Calculated properties

*CHCCCHCCHO + *O → *CHCCCHCCO + *OH on Ir(100); optB88-vdW//rev-vdW-DF2 (remark: the same calculation in rev-vdW-DF2 missed its lab check; close to its periodic image, so may depend on the cell's size); reaction barrier referenced to the separately adsorbed reactants: 1.59 eV
the reaction NH* + O* → OH* + N* on Si/Ti-terminated C54-TiSi2(131) (axes a < b < c); optB88-vdW//rev-vdW-DF2 (remark: the same calculation in rev-vdW-DF2 missed its lab check); reaction barrier referenced to the separately adsorbed reactants: 2.00 eV
step ZrF₄* + AlCl₃* → AlCl₃F* + ZrF₃* on ZrAl₃(110) (D0_23 structure, Al-terminated); RPBE//rev-vdW-DF2; reaction barrier referenced to the separately adsorbed reactants: 1.21 eV
reaction Ru(cymene)(tmm)* + O* → Ru(cyclo[C(C(CH3)2)CHCHC(CH3)CHCH])(tmm)* + OH* on Ru(0001) precovered with 5.0 O per nm², 1.59 nm² cell, cymene: p-cymene, tmm: trimethylenemethane; RPBE//rev-vdW-DF2; reaction barrier referenced to the separately adsorbed reactants: 0.16 eV